{"compound": "CdS", "space_group": "I-4m2", "system": "Cl substituting for S, under -0.5% of biaxial strain in the (001) plane, 1 in 16", "method": "MACE-MPA-0 (machine-learned potential)", "substitution energy [eV]": -0.22}